According to LAK on r2SCAN geometries, a Ga atom (bonded to 4 O; to 5 O without the defect; 2.33 Å from the defect) at an O vacancy with two H 3.5 and 4.1 Å away (charge 0; as two H on metals; the missing O was bonded to 1 In and 2 Ga; the metals nearest to the vacant site are Ga at 2.0 Å, In at 2.0 Å, Ga at 2.3 Å, In at 3.0 Å and In at 3.5 Å) in amorphous In-Ga oxide (In:Ga = 1:2) (remark: such values missed their lab check; a learned potential made the glass) has a ⁷¹Ga quadrupole coupling C_Q (eQV_zz/h) of 27.2 MHz.
At the HSE06-D3(BJ)//r2SCAN+rVV10 level, the etch step (*Ge)SiHCl2 + H2O(g) → *GeH + SiHCl2(OH)(g) (H2O breaking the last Si-Ge back bond) on H-terminated Ge(111) (one H per surface Ge atom) (1.25 nm² cell) (remark: its k-points omit Γ, so the gap may be too wide) shows a vacuum-aligned lowest unoccupied level of the product slab, free of gaseous products of -3.05 eV.
According to HSE06 on r2SCAN+rVV10 geometries, Be/Hf co-substituted wurtzite GaN with cation-site fractions of 25% Be and 25% Hf (stress-free, one quasi-random Ga24Be12Hf12N48 cell, lowest unconstrained path found for polarization reversal in 48 formula units) has a computed band gap (at the transition state) of 3.2 eV.
According to LAK on r2SCAN geometries, a Ga atom (bonded to 4 O; 3.07 Å from the defect) at an O vacancy (charge +2; the missing O was bonded to 3 Ga; nearest metals Ga at 2.2 Å, Ga at 2.6 Å, Ga at 2.9 Å, Ga at 3.1 Å and Ga at 3.1 Å) in amorphous InGaO_x (In/Ga = 1/5) (remark: such values missed their lab check; a learned potential made the glass) has a ⁷¹Ga quadrupole coupling C_Q (eQV_zz/h) of -18.1 MHz.